the aqueous cleavage of the Ga-O bond of Ga(OH)F(H2O)-OGa(OH)2(H2O) (a cluster model of Ga2O3) by HF2⁻, 3 further explicit waters, etchant at 1 mol/L, a path on which the metal first binds the new group by r2SCAN-D4/SMD//B3LYP-D4 (remark: this method missed its lab check; includes the metal's uptake of water; the metal may hold too few waters; forms with a further bridge, which can be much lower, were left out) => Gibbs energy of the product complex relative to the separated reactants (25 °C) -56.6 kJ/mol
H2O adsorbed on the clean β-Si3N4(0001) surface, coverage 0.67 per nm², reacted: split into OH (on Si) and H (on N), 1 O-H bond opened by r2SCAN+rVV10 (remark: the surface is metastable, as it has a lower form) => shortest bond from adsorbate O to surface Si 1.60 Å, shortest bond from adsorbate H to surface N 1.01 Å, shortest hydrogen bond (O-H···N, from the adsorbate's H to the acceptor) 1.89 Å
bilayer of boron phosphide on MoSSe (Se-Mo-S from the bottom) sliding from AbA Bc to AbA Ca stacking, anion positions in capital letters, lowest plane first, strained to remove the lattice mismatch by HSE06-D3(BJ) on r2SCAN+rVV10 geometries (remark: not checked against measurements; only one of the two stackings is stable, so it can't switch) => change in the electrostatic potential step (vacuum above minus below) -24.0 mV, switchable 2D polarization (half the magnitude of the change in the vertical dipole per area) 0.106 pC/m
ZrN(100) + 28.6 O/nm² (adsorbed on the bare surface), reaction O(g) → O(surface), 0.84 nm² supercell by rev-vdW-DF2//r2SCAN+rVV10 (remark: not checked against measurements; a rebuilt layer, which a real surface needn't reach; the slab may be too thin) => mean reaction energy (from zero up to this coverage) -6.25 eV
pre-reaction complex of the gas-phase protolysis BBr3 + H2O2 → BBr2OOH + HBr, total electron spin 0 by ωB97X-D3(BJ) => entropy at 298 K and 1 bar relative to the separated reactants -159.4 J/(mol K), total Hirshfeld charge on the first reactant's atoms -0.28 e
•N≡Ga2Al dangling bond with an added F, near the interface of Si3N4 on polar-face Al0.25Ga0.75N, d = 1.1 Å into Al0.25Ga0.75N, interface 2: N-polar Al0.25Ga0.75N(000-1)/Si3N4 by HSE06 (remark: one site in one model; this method missed its lab check) => isotropic N-14 hyperfine coupling of the atom with the most spin (charge state +1) 20.1 MHz
reaction Pt(CH3)2(CO)2(g) + 1/3 H2(g) → Pt(s) + 1/3 C2H4(g) + 2 CO(g) + 4/3 CH4(g) by RPBE//rev-vdW-DF2 (remark: this method missed its lab check, putting depositions too far uphill) => electronic reaction energy 0.11 eV, reaction free energy with each gas at 1 bar (200 °C) -1.35 eV, reaction free energy with each gas at 1 bar (300 °C) -1.64 eV, reaction free energy with each gas at 1 bar (400 °C) -1.91 eV
hydroxylated α-Al2O3(1-102), with 4.1 terminal OH and 4.1 bridging OH per nm², after replacing 5.8 OH per nm² by F, 1.22 nm² supercell by r2SCAN+rVV10 (remark: a rebuilt layer, which a real surface needn't reach; from a provisional projection; the starting surface has a lower form) => mean F-Al ICOHP (added F bonded to 2 Al) -5.01 eV, mean F-Al bond order ICOBI (added F bonded to 2 Al) 0.37